Mg24 Ni3 O32 Sn1 Zn4 (I4/mmm) was studied in r2SCANh, where its bandgap calculated with spin–orbit coupling (SOC) equals 1.66 eV, its theoretical density equals 4.50 g/cc and its formation energy ΔE_cp relative to the most competing phases equals 75 meV per atom.